Computed values

- ScMnZn11 (C2/m): r2SCAN magnitude of the Mn quadrupole coupling constant 12.1 MHz, highest pure quadrupole resonance frequency of manganese 3.43 MHz